Calculated properties

formula	case	method	remark	layer-projected weight of the valence band maximum (VBM) on layer 6 from the bottom [%]	conduction band edge at M with respect to the vacuum level above the slab [eV]	proportion of the conduction-band-edge state localised in layer 1 from the bottom [%]	proportion of the conduction-band-edge state localised in layer 2 from the bottom [%]	proportion of the conduction-band-edge state localised in layer 3 from the bottom [%]	proportion of the conduction-band-edge state localised in layer 4 from the bottom [%]
6-layer stack of BN in Ab Bc Ab Bc Ab Bc stacking	sites lettered from the bottom, anions in capitals	rev-vdW-DF2 with spin-orbit coupling	not checked against measurements	0.00	-1.615	2	20	23	39